Computed values

An In dopant on a Hf site (In_Hf) in monoclinic HfO₂ (P2₁/c) (charge +1, spin 1, about C1 symmetry, nucleus: O with 3 Hf at 2.10 to 2.15 Å and 1 O at 2.32 Å, 5.04 Å from the atom with the most spin) was studied in DD-PBE0 on HSE06 geometries (remark: a lower, rearranged state exists), where its isotropic hyperfine parameter a for ¹⁷O equals -23.7 MHz, its anisotropic part b of the ¹⁷O hyperfine interaction (A∥ = a_iso + 2b) equals -27.0 MHz, its ¹⁷O quadrupolar coupling constant C_Q equals -5.17 MHz and its integrated spin magnetization in the atom's Voronoi volume equals 0.332 electrons.

N on O's site next to interstitial F in alpha-quartz SiO2 (P3221) (charge -1, spin 1/2, about C1 symmetry, nucleus: O with 2 Si at 1.61 Å, 3.35 Å from the atom with the most spin) was studied in hybrid DFT (HSE06), where its isotropic hyperfine parameter a for ¹⁷O equals -2.34 MHz, its anisotropic part b of the ¹⁷O hyperfine interaction (A∥ = a_iso + 2b) equals -0.75 MHz, its ¹⁷O quadrupolar coupling constant C_Q equals -5.58 MHz, its EFG asymmetry parameter η equals 0.18, its integrated spin magnetization in the atom's Voronoi volume equals 0.005 electrons and its p-orbital spin population in the atom's PAW sphere equals 0.002 electrons.